Simulation summary

- TaW2Ga (Ama2), on the lattice of TaW2Sn: AM05 average DOS within approximately ±0.2 eV of the Fermi level 0.450 states/eV per atom
- tetragonal CuBa$_2$F$_6$ (I4/mmm): DFT-PBEsol average DOS within approximately ±0.2 eV of the Fermi level 0.385 states/eV per atom, largest local spin magnetic moment μ$_{spin}$ 0.000 μ_B
- tetragonal Rh$_3$MnHf$_4$ (P4/mmm): r2SCAN+rVV10+SOC average DOS within approximately ±0.2 eV of the Fermi level 0.580 states/eV per atom
- tetragonal Ni$_2$CaBaSi$_2$ (P4mm): DFT-PBEsol average DOS within approximately ±0.2 eV of the Fermi level 0.708 states/eV per atom
- cubic AuScCa$_2$S$_6$ (Fm-3m), fixed Ba$_2$ScAuS$_6$ cell: DFT (LDA) average DOS within approximately ±0.2 eV of the Fermi level 0.643 states/eV per atom
- hexagonal CuFeSi (P6$_3$/mmc): DFT-PBEsol (remark: not the ground state) average DOS within approximately ±0.2 eV of the Fermi level 0.622 states/eV per atom, electron spin polarization in an energy window around E$_F$ -31.61 %, Hill shear modulus 63.50 GPa, aggregate Young's modulus Y (VRH) 171.7 GPa, C11 286.4 GPa, C12 201.0 GPa
- tetragonal Al$_2$SiO (I-42d): DFT-PBEsol average DOS within approximately ±0.2 eV of the Fermi level 0.079 states/eV per atom
- tetragonal CoMn$_2$Ge (P4/mmm): optPBE-vdW average DOS within approximately ±0.2 eV of the Fermi level 0.860 states/eV per atom, ⟨v$_F$⟩ 2.098 10⁵ m/s, electron spin polarization in an energy window around E$_F$ -23.89 %, largest local spin magnetic moment μ$_{spin}$ 2.293 μ_B, magnetocrystalline anisotropy energy (MAE, easy axis positive) 0.123 meV/atom, uniaxial magnetocrystalline anisotropy constant K$_u$ (positive for easy axis) 1.623 MJ/m³
- hexagonal AlB$_2$ (P6/mmm): v2-sregTM average DOS within approximately ±0.2 eV of the Fermi level 0.123 states/eV per atom
- cubic AlPtNiRu (F-43m): WC average DOS within approximately ±0.2 eV of the Fermi level 1.450 states/eV per atom, ⟨v$_F$⟩ 1.623 10⁵ m/s
- rhombohedral P (R-3m), starting from the R-3m structure: rev-vdW-DF2 average DOS within approximately ±0.2 eV of the Fermi level 0.149 states/eV per atom
- cubic GaNiPdHf (F-43m), fixed TiPdNiGa cell: DFT-HSE06 average DOS within approximately ±0.2 eV of the Fermi level 0.430 states/eV per atom, largest local spin magnetic moment μ$_{spin}$ 0.000 μ_B